DFT results

| crystal | space group | functional | remark | result |
|---|---|---|---|---|
| sodium magnesium fluoride | R3c | r2SCAN | - | r2SCAN high-frequency relative permittivity 1.89 |
| LiIr | P63/mmc | r2SCAN | - | magnetization M 0.00 μB/atom |
| K2Cu2HfTe4 | C222 | r²SCAN+rVV10 | - | lowest zone-center optical phonon frequency 55 cm^-1; maximum phonon frequency ω_max 215 cm^-1 |
| Li2BaSiS4 | I-42m | r2SCAN | - | high-frequency dielectric constant 4.27; lowest zone-center optical phonon frequency 95 cm^-1; highest Γ-point phonon frequency including LO–TO splitting 551 cm^-1; average frequency of the IR-active modes 162 cm^-1 |
| cesium tetraperoxotantalate | I-42m | r2SCAN | - | static dielectric constant ε0 8.0 |
| CeRuGa2 | Cmcm | PBE | - | volume 18.9 Å3/atom |
| KMgAs | P4/nmm | HSE06 | - | volume 26.9 Å3/atom |
| Cs2PtHgCd | Immm | PBEsol | - | intrinsic resistivity at 300 K 23.3 μΩ cm |
| Hf2ZrHgB4 | P-6m2 | r2SCAN | - | magnetization M 0.00 μB/atom |
| Tl4TiO4 | I41/a | r2SCAN | - | enthalpy of formation -1.56 eV/atom |
| Li4CuCl5 | Cmmm | r²SCAN+rVV10 | - | splitting between the top two valence bands at the VBM 0.00 eV; closest approach in energy of the next band to the lowest conduction band in the vicinity of the CBM 1.03 eV; minimum VB1–VB2 splitting over states near the VBM 0.00 eV; energy separation between the CBM and the opposite-spin conduction band edge 0.00 eV; depth of the highest opposite-spin valence state below the valence band maximum 0.00 eV |
| NaVMoO6 | Pc | r2SCAN | - | crystallographic density Dx 4.03 g/cm3; E_coh 5.41 eV/atom |
| LaCdSnSb | P4/nmm | r2SCAN | - | enthalpy of formation -0.65 eV/atom |
| ThAu2Zn2 | I4/mmm | PBEsol | - | crystallographic density Dx 12.72 g/cm3; density of states at the Fermi level 0.52 per eV per atom |
| SrLaTi2O6 | I-42m | r2SCAN | the magnetic order is undecided | maximum magnetic moment on an individual atom 0.12 μ_B; Js 0.03 T; Fermi-level spin polarization magnitude 7 %; energy change from FM to the most stable non-FM ordering 2 meV per magnetic atom |
| LiInRh4O8 | F-43m | r2SCAN | - | phonon thermal conductivity κph in the direction where it is highest, from the Boltzmann equation with r2SCAN at room temperature 29.84 W/(m K); κ-weighted median phonon MFP (r2SCAN, BTE, 300 K) 121.6 nm; isotropic average of the lattice thermal conductivity tensor at room temperature without isotopic disorder (phonon Boltzmann equation, r2SCAN meta-GGA) 29.91 W/(m K); four-phonon contribution to the total scattering rate of heat-carrying phonons at room temperature (BTE, r2SCAN) 4 % |
| InZrS2 | R-3m | r²SCAN, for the best-conducting or the mean polarisation | - | lowest plasmon energy (best-conducting or mean polarization) 1.83 eV |
| lithium dihydrogen phosphate | Pna21 | r2SCAN | - | static dielectric constant ε0 4.7 |
| Pa2Rh3Pd3 | Im-3m | PET-MAD, quasi-harmonic to first order, on a structure that the potential relaxed and DFT didn't | - | orientationally averaged coefficient of linear thermal expansion α at room temperature from a machine-learned interatomic potential 7.1 10⁻⁶/K; mean αL (ML potential, 300–1000 K) 7.3 10⁻⁶/K; thermodynamic Grüneisen parameter at room temperature computed with a machine-learned interatomic potential 1.81; MLIP-predicted isochoric thermal pressure coefficient at room temperature 4.31 MPa/K; αa(300 K) from a machine-learned interatomic potential 7.1 10⁻⁶/K; linear thermal expansion coefficient along the b axis at room temperature from a machine-learned potential 7.1 10⁻⁶/K |
| cadmium phosphorus triselenide | R-3 | HSE06 | - | theoretical Eg^dir 2.43 eV |
| LaPdIn2 | Cmcm | isotropic Eliashberg theory in PBEsol | - | superconducting transition temperature from isotropic Eliashberg theory 3.2 K |
| PdAg4Cd2In2 | Fmmm | r2SCAN | - | volume 18.7 Å3/atom |
| SrSn3As4 | R-3m | r²SCAN+rVV10 | - | crystallographic density Dx 6.22 g/cm3; signed distance to the hull of all other phases (positive above) 63 meV/atom; E_coh 3.46 eV/atom; density of states at the Fermi level 0.19 per eV per atom |
| Ba2TeO4 | Fmm2 | r2SCAN | - | average electron effective mass 0.53 m_e |